First-principles data

Compound	Space group	Theory	Result
ordered Ge2.5Si0.5As2	C2/m	DFT (r2SCAN)	formation energy -0.03 eV/atom
Ti7MoN8	Cmmm	DFT (r2SCAN)	volume 9.6 Å³/atom